Relaxed structures from a DFT study of SiH2Cl adsorbed on Si-terminated TaSi2(10-12) precovered with 11.8 Si per nm²

They can include metastable forms and reference structures, such as a clean host or a free molecule. Learned potentials proposed many of the starting structures, and made any amorphous part.

A slab (ClH2Si79Ta27), relaxed in rev-vdW-DF2 with the first 45 atoms held:
109
Lattice="14.3049 0 0 -4.6427 10.6756 0 0 0 27.5" pbc="T T F"
Si 10.787 1.638 6
Si 6.519 2.264 6.038
Si -0.298 5.197 6
Si 9.74 5.822 6.038
Si 2.923 8.755 6
Si -1.344 9.381 6.038
Si 13.721 0.529 6.488
Si 2.636 4.087 6.488
Si 5.857 7.646 6.488
Ta 8.317 0.564 6.88
Si 4.068 1.101 6.86
Ta 11.538 4.123 6.88
Si 7.289 4.66 6.86
Ta 0.454 7.681 6.88
Si 10.509 8.218 6.86
Ta 0.257 3.004 7.31
Ta 3.478 6.563 7.31
Ta 6.698 10.121 7.31
Ta 1.67 0.107 7.74
Ta 4.891 3.665 7.74
Ta 8.112 7.224 7.74
Si 9.069 3.049 7.759
Si -2.015 6.607 7.759
Si 1.205 10.166 7.759
Si 12.182 1.921 8.132
Si 1.098 5.48 8.132
Si 4.319 9.038 8.132
Si 6.761 2.045 8.581
Si 2.493 2.671 8.62
Si 9.981 5.604 8.581
Si 5.714 6.229 8.62
Si -1.103 9.162 8.581
Si 8.935 9.788 8.62
Si 9.695 0.936 9.069
Si -1.389 4.494 9.069
Si 1.831 8.053 9.069
Si 0.042 1.508 9.442
Si 3.263 5.067 9.442
Si 6.483 8.625 9.442
Ta 4.291 0.971 9.461
Ta 7.512 4.53 9.461
Ta 10.733 8.088 9.461
Ta 10.536 3.411 9.891
Ta -0.548 6.97 9.891
Ta 2.672 10.528 9.891
Si 5.046 3.468 10.304
Si 8.242 7.006 10.286
Ta 4.082 7.636 10.334
Si -2.83 10.559 10.286
Ta 11.937 0.52 10.357
Ta 0.861 4.083 10.354
Si 8.181 2.298 10.716
Si 11.39 5.868 10.668
Si 0.302 9.41 10.696
Si 5.97 6.02 11.137
Si 9.188 9.603 11.14
Si 2.75 2.481 11.156
Si 12.788 3.105 11.196
Si 4.904 10.144 11.181
Si 1.69 6.641 11.288
Si 5.678 1.357 11.63
Si 8.891 4.884 11.637
Si -2.154 8.421 11.659
Ta 3.552 4.946 12.028
Ta 0.315 1.404 12.052
Si 10.371 1.937 12.145
Si -0.735 5.497 12.129
Ta 6.77 8.495 12.099
Si 2.471 9.003 12.098
Ta 9.72 7.372 12.331
Ta 3.225 0.231 12.367
Ta 6.512 3.807 12.408
Ta 11.102 4.501 12.843
Ta 7.844 0.886 12.933
Si 4.267 7.367 12.949
Si 12.118 0.293 13.023
Si 1.209 3.899 12.982
Ta 0.055 8.04 12.958
Si 4.204 2.643 13.25
Si -3.688 9.724 13.246
Si 7.403 6.18 13.295
Si 0.893 10.429 13.53
Si 12.863 2.653 13.65
Si 8.942 3.261 13.669
Si -2.439 6.875 13.703
Si 5.273 10.175 13.659
Si 1.868 1.677 14.186
Si 5.151 5.196 14.236
Si 8.489 8.684 14.35
Si 2.382 8.017 14.445
Si 0.199 5.795 14.477
Si 2.563 5.625 14.616
Si 9.355 6.325 14.727
Si 6.015 7.665 14.726
Si -1.303 9.795 14.749
Si 13.896 0.492 14.781
Si 6.929 3.054 14.875
Si -1.735 4.408 15.159
Si 6.805 0.791 15.407
Si 3.781 9.748 15.518
Si 3.574 2.689 15.553
Si 10.162 4.257 15.586
Si -1.235 7.579 15.58
Si 4.565 0.606 16.154
Si 3.997 4.886 16.387
Cl 1.263 8.766 18.236
Si 0.065 10.47 18.349
H -1.269 10.057 18.875
H 5.366 0.739 19.296

A slab (ClH2Si79Ta27), relaxed in rev-vdW-DF2 with the first 45 atoms held:
109
Lattice="14.3049 0 0 -4.6427 10.6756 0 0 0 27.5" pbc="T T F"
Si 10.787 1.638 6
Si 6.519 2.264 6.038
Si -0.298 5.197 6
Si 9.74 5.822 6.038
Si 2.923 8.755 6
Si -1.344 9.381 6.038
Si 13.721 0.529 6.488
Si 2.636 4.087 6.488
Si 5.857 7.646 6.488
Ta 8.317 0.564 6.88
Si 4.068 1.101 6.86
Ta 11.538 4.123 6.88
Si 7.289 4.66 6.86
Ta 0.454 7.681 6.88
Si 10.509 8.218 6.86
Ta 0.257 3.004 7.31
Ta 3.478 6.563 7.31
Ta 6.698 10.121 7.31
Ta 1.67 0.107 7.74
Ta 4.891 3.665 7.74
Ta 8.112 7.224 7.74
Si 9.069 3.049 7.759
Si -2.015 6.607 7.759
Si 1.205 10.166 7.759
Si 12.182 1.921 8.132
Si 1.098 5.48 8.132
Si 4.319 9.038 8.132
Si 6.761 2.045 8.581
Si 2.493 2.671 8.62
Si 9.981 5.604 8.581
Si 5.714 6.229 8.62
Si -1.103 9.162 8.581
Si 8.935 9.788 8.62
Si 9.695 0.936 9.069
Si -1.389 4.494 9.069
Si 1.831 8.053 9.069
Si 0.042 1.508 9.442
Si 3.263 5.067 9.442
Si 6.483 8.625 9.442
Ta 4.291 0.971 9.461
Ta 7.512 4.53 9.461
Ta 10.733 8.088 9.461
Ta 10.536 3.411 9.891
Ta -0.548 6.97 9.891
Ta 2.672 10.528 9.891
Si 5.048 3.462 10.304
Si 8.242 7.006 10.283
Ta 4.08 7.64 10.337
Si -2.829 10.556 10.285
Ta 11.938 0.519 10.357
Ta 0.862 4.082 10.359
Si 8.186 2.293 10.716
Si 11.391 5.865 10.667
Si 0.3 9.412 10.7
Si 5.97 6.022 11.132
Si 9.19 9.601 11.137
Si 2.751 2.475 11.153
Si 12.788 3.104 11.192
Si 4.903 10.145 11.176
Si 1.688 6.65 11.292
Si 5.674 1.349 11.64
Si 8.899 4.882 11.631
Si -2.15 8.415 11.66
Ta 3.543 4.948 12.036
Ta 0.313 1.396 12.053
Si 10.372 1.938 12.149
Si -0.741 5.495 12.123
Ta 6.769 8.495 12.103
Si 2.448 9.023 12.097
Ta 9.723 7.372 12.322
Ta 3.224 0.223 12.366
Ta 6.523 3.802 12.404
Ta 11.105 4.499 12.845
Ta 7.845 0.892 12.937
Si 4.267 7.394 12.943
Si 12.138 0.293 13.018
Si 1.189 3.87 12.988
Ta 0.056 8.041 12.955
Si 4.205 2.648 13.245
Si -3.678 9.721 13.24
Si 7.435 6.184 13.283
Si 12.865 2.65 13.643
Si 5.29 10.213 13.645
Si 0.87 10.451 13.606
Si 8.938 3.265 13.675
Si -2.449 6.875 13.7
Si 1.893 1.659 14.191
Si 5.206 5.275 14.151
Si 8.508 8.691 14.344
Si 2.466 5.716 14.491
Si 0.121 5.772 14.47
Si 2.406 8.09 14.455
Si 9.356 6.35 14.737
Si 6.032 7.67 14.72
Si 13.908 0.484 14.789
Si 6.892 2.971 14.827
Si -1.243 9.811 14.782
Si -1.761 4.36 15.185
Si 6.767 0.75 15.44
Si 3.825 9.805 15.503
Si 3.721 2.399 15.559
Si 10.129 4.27 15.584
Si -1.249 7.588 15.57
Si 3.894 4.676 16.033
Si 4.636 0.385 16.488
H 4.396 7.181 17.948
Cl 6.764 5.484 17.965
Si 4.695 5.72 17.969
H 4.172 5.104 19.221

A slab (ClH2Si79Ta27), relaxed in rev-vdW-DF2 with the first 45 atoms held:
109
Lattice="14.3049 0 0 -4.6427 10.6756 0 0 0 27.5" pbc="T T F"
Si 10.787 1.638 6
Si 6.519 2.264 6.038
Si -0.298 5.197 6
Si 9.74 5.822 6.038
Si 2.923 8.755 6
Si -1.344 9.381 6.038
Si 13.721 0.529 6.488
Si 2.636 4.087 6.488
Si 5.857 7.646 6.488
Ta 8.317 0.564 6.88
Si 4.068 1.101 6.86
Ta 11.538 4.123 6.88
Si 7.289 4.66 6.86
Ta 0.454 7.681 6.88
Si 10.509 8.218 6.86
Ta 0.257 3.004 7.31
Ta 3.478 6.563 7.31
Ta 6.698 10.121 7.31
Ta 1.67 0.107 7.74
Ta 4.891 3.665 7.74
Ta 8.112 7.224 7.74
Si 9.069 3.049 7.759
Si -2.015 6.607 7.759
Si 1.205 10.166 7.759
Si 12.182 1.921 8.132
Si 1.098 5.48 8.132
Si 4.319 9.038 8.132
Si 6.761 2.045 8.581
Si 2.493 2.671 8.62
Si 9.981 5.604 8.581
Si 5.714 6.229 8.62
Si -1.103 9.162 8.581
Si 8.935 9.788 8.62
Si 9.695 0.936 9.069
Si -1.389 4.494 9.069
Si 1.831 8.053 9.069
Si 0.042 1.508 9.442
Si 3.263 5.067 9.442
Si 6.483 8.625 9.442
Ta 4.291 0.971 9.461
Ta 7.512 4.53 9.461
Ta 10.733 8.088 9.461
Ta 10.536 3.411 9.891
Ta -0.548 6.97 9.891
Ta 2.672 10.528 9.891
Si 5.047 3.469 10.303
Si 8.243 7.006 10.287
Ta 4.083 7.636 10.334
Si -2.831 10.558 10.285
Ta 11.936 0.52 10.358
Ta 0.861 4.083 10.353
Si 8.181 2.297 10.719
Si 11.39 5.868 10.669
Si 0.302 9.411 10.695
Si 5.971 6.019 11.137
Si 9.188 9.602 11.14
Si 2.75 2.481 11.155
Si 12.787 3.105 11.197
Si 4.903 10.144 11.182
Si 1.69 6.641 11.286
Si 5.678 1.356 11.631
Si 8.891 4.884 11.638
Si -2.155 8.421 11.659
Ta 3.553 4.946 12.025
Ta 0.316 1.405 12.051
Si 10.371 1.938 12.146
Si -0.736 5.497 12.126
Ta 6.77 8.495 12.101
Si 2.47 9.004 12.096
Ta 9.721 7.372 12.334
Ta 3.225 0.231 12.363
Ta 6.513 3.805 12.409
Ta 11.102 4.502 12.844
Ta 7.842 0.883 12.94
Si 4.268 7.366 12.949
Si 12.123 0.294 13.024
Si 1.211 3.898 12.98
Ta 0.055 8.039 12.953
Si 4.203 2.643 13.245
Si -3.687 9.725 13.247
Si 7.403 6.179 13.296
Si 0.89 10.428 13.528
Si 12.864 2.654 13.652
Si 8.942 3.261 13.675
Si -2.436 6.875 13.71
Si 5.276 10.178 13.658
Si 1.866 1.672 14.186
Si 5.151 5.194 14.235
Si 2.377 8.006 14.437
Si 8.491 8.684 14.353
Si 0.201 5.794 14.47
Si 2.564 5.615 14.613
Si 9.354 6.325 14.729
Si 6.016 7.664 14.727
Si -1.306 9.801 14.746
Si 13.899 0.491 14.788
Si 6.925 3.047 14.874
Si -1.735 4.411 15.159
Si 6.798 0.785 15.421
Si 3.575 2.685 15.543
Si 3.778 9.743 15.506
Si 10.164 4.258 15.589
Si -1.224 7.586 15.58
Si 4.557 0.608 16.159
Si 3.997 4.878 16.384
Si -0.312 10.628 18.395
H 0.317 9.3 18.651
Cl -2.367 10.447 18.666
H 4.842 0.957 19.372

A slab (ClH2Si79Ta27), relaxed in rev-vdW-DF2 with the first 45 atoms held:
109
Lattice="14.3049 0 0 -4.6427 10.6756 0 0 0 27.5" pbc="T T F"
Si 10.787 1.638 6
Si 6.519 2.264 6.038
Si -0.298 5.197 6
Si 9.74 5.822 6.038
Si 2.923 8.755 6
Si -1.344 9.381 6.038
Si 13.721 0.529 6.488
Si 2.636 4.087 6.488
Si 5.857 7.646 6.488
Ta 8.317 0.564 6.88
Si 4.068 1.101 6.86
Ta 11.538 4.123 6.88
Si 7.289 4.66 6.86
Ta 0.454 7.681 6.88
Si 10.509 8.218 6.86
Ta 0.257 3.004 7.31
Ta 3.478 6.563 7.31
Ta 6.698 10.121 7.31
Ta 1.67 0.107 7.74
Ta 4.891 3.665 7.74
Ta 8.112 7.224 7.74
Si 9.069 3.049 7.759
Si -2.015 6.607 7.759
Si 1.205 10.166 7.759
Si 12.182 1.921 8.132
Si 1.098 5.48 8.132
Si 4.319 9.038 8.132
Si 6.761 2.045 8.581
Si 2.493 2.671 8.62
Si 9.981 5.604 8.581
Si 5.714 6.229 8.62
Si -1.103 9.162 8.581
Si 8.935 9.788 8.62
Si 9.695 0.936 9.069
Si -1.389 4.494 9.069
Si 1.831 8.053 9.069
Si 0.042 1.508 9.442
Si 3.263 5.067 9.442
Si 6.483 8.625 9.442
Ta 4.291 0.971 9.461
Ta 7.512 4.53 9.461
Ta 10.733 8.088 9.461
Ta 10.536 3.411 9.891
Ta -0.548 6.97 9.891
Ta 2.672 10.528 9.891
Si 5.05 3.461 10.303
Si 8.243 7.007 10.283
Ta 4.081 7.639 10.335
Si -2.829 10.556 10.284
Ta 11.938 0.519 10.357
Ta 0.862 4.083 10.358
Si 8.185 2.293 10.715
Si 11.39 5.865 10.667
Si 0.299 9.412 10.7
Si 5.972 6.023 11.132
Si 9.19 9.602 11.136
Si 2.751 2.476 11.153
Si 12.787 3.105 11.191
Si 4.903 10.145 11.177
Si 1.688 6.65 11.29
Si 5.672 1.351 11.643
Si 8.898 4.882 11.631
Si -2.15 8.415 11.66
Ta 3.546 4.949 12.03
Ta 0.312 1.397 12.051
Si 10.372 1.938 12.149
Si -0.742 5.496 12.123
Ta 6.77 8.496 12.105
Si 2.448 9.021 12.098
Ta 9.722 7.373 12.323
Ta 3.222 0.224 12.367
Ta 6.519 3.804 12.407
Ta 11.103 4.5 12.847
Ta 7.843 0.896 12.938
Si 4.271 7.393 12.94
Si 12.138 0.293 13.018
Si 1.187 3.87 12.985
Ta 0.056 8.043 12.956
Si 4.202 2.65 13.249
Si -3.679 9.722 13.239
Si 7.436 6.185 13.283
Si 12.865 2.652 13.642
Si 5.289 10.221 13.646
Si 0.867 10.455 13.606
Si 8.937 3.267 13.669
Si -2.45 6.879 13.702
Si 1.885 1.659 14.187
Si 5.213 5.284 14.153
Si 8.508 8.694 14.344
Si 2.41 8.097 14.449
Si 2.462 5.712 14.453
Si 0.116 5.776 14.468
Si 9.36 6.348 14.736
Si 6.033 7.674 14.721
Si 13.907 0.487 14.788
Si 6.902 2.985 14.841
Si -1.243 9.814 14.785
Si -1.755 4.359 15.189
Si 6.764 0.755 15.437
Si 3.823 9.81 15.504
Si 3.697 2.409 15.561
Si 10.134 4.266 15.582
Si -1.251 7.592 15.573
Si 3.878 4.69 16.019
Si 4.633 0.397 16.488
Si 4.17 5.833 18.045
H 5.486 6.53 18.106
Cl 2.679 7.287 18.171
H 4.009 4.927 19.217

A slab (ClH2Si79Ta27), relaxed in rev-vdW-DF2 with the first 45 atoms held:
109
Lattice="14.3049 0 0 -4.6427 10.6756 0 0 0 27.5" pbc="T T F"
Si 10.787 1.638 6
Si 6.519 2.264 6.038
Si -0.298 5.197 6
Si 9.74 5.822 6.038
Si 2.923 8.755 6
Si -1.344 9.381 6.038
Si 13.721 0.529 6.488
Si 2.636 4.087 6.488
Si 5.857 7.646 6.488
Ta 8.317 0.564 6.88
Si 4.068 1.101 6.86
Ta 11.538 4.123 6.88
Si 7.289 4.66 6.86
Ta 0.454 7.681 6.88
Si 10.509 8.218 6.86
Ta 0.257 3.004 7.31
Ta 3.478 6.563 7.31
Ta 6.698 10.121 7.31
Ta 1.67 0.107 7.74
Ta 4.891 3.665 7.74
Ta 8.112 7.224 7.74
Si 9.069 3.049 7.759
Si -2.015 6.607 7.759
Si 1.205 10.166 7.759
Si 12.182 1.921 8.132
Si 1.098 5.48 8.132
Si 4.319 9.038 8.132
Si 6.761 2.045 8.581
Si 2.493 2.671 8.62
Si 9.981 5.604 8.581
Si 5.714 6.229 8.62
Si -1.103 9.162 8.581
Si 8.935 9.788 8.62
Si 9.695 0.936 9.069
Si -1.389 4.494 9.069
Si 1.831 8.053 9.069
Si 0.042 1.508 9.442
Si 3.263 5.067 9.442
Si 6.483 8.625 9.442
Ta 4.291 0.971 9.461
Ta 7.512 4.53 9.461
Ta 10.733 8.088 9.461
Ta 10.536 3.411 9.891
Ta -0.548 6.97 9.891
Ta 2.672 10.528 9.891
Si 5.05 3.461 10.303
Si 8.243 7.007 10.283
Ta 4.081 7.639 10.335
Si -2.829 10.556 10.284
Ta 11.938 0.519 10.357
Ta 0.862 4.083 10.358
Si 8.185 2.293 10.715
Si 11.39 5.865 10.667
Si 0.299 9.412 10.7
Si 5.972 6.022 11.132
Si 9.19 9.602 11.136
Si 2.751 2.476 11.153
Si 12.787 3.105 11.191
Si 4.903 10.145 11.177
Si 1.688 6.65 11.29
Si 5.673 1.351 11.643
Si 8.898 4.882 11.63
Si -2.15 8.415 11.66
Ta 3.546 4.949 12.03
Ta 0.312 1.396 12.051
Si 10.373 1.938 12.149
Si -0.742 5.496 12.123
Ta 6.77 8.496 12.105
Si 2.448 9.021 12.098
Ta 9.722 7.373 12.323
Ta 3.222 0.224 12.367
Ta 6.519 3.804 12.407
Ta 11.103 4.5 12.846
Ta 7.844 0.896 12.938
Si 4.27 7.393 12.94
Si 12.138 0.293 13.018
Si 1.187 3.87 12.985
Ta 0.056 8.043 12.956
Si 4.202 2.65 13.249
Si -3.679 9.721 13.239
Si 7.436 6.184 13.283
Si 12.865 2.652 13.642
Si 5.29 10.221 13.647
Si 0.868 10.454 13.606
Si 8.937 3.267 13.669
Si -2.45 6.878 13.702
Si 1.886 1.659 14.187
Si 5.213 5.283 14.152
Si 8.508 8.694 14.344
Si 2.41 8.097 14.45
Si 2.463 5.712 14.457
Si 0.117 5.775 14.468
Si 9.36 6.348 14.735
Si 6.033 7.673 14.72
Si 13.907 0.487 14.788
Si 6.902 2.985 14.841
Si -1.243 9.813 14.785
Si -1.755 4.359 15.188
Si 6.765 0.755 15.437
Si 3.823 9.81 15.504
Si 3.699 2.407 15.56
Si 10.134 4.266 15.582
Si -1.25 7.591 15.573
Si 3.88 4.687 16.019
Si 4.633 0.395 16.488
Si 4.2 5.821 18.044
H 5.517 6.518 18.086
Cl 2.711 7.273 18.195
H 4.058 4.912 19.216
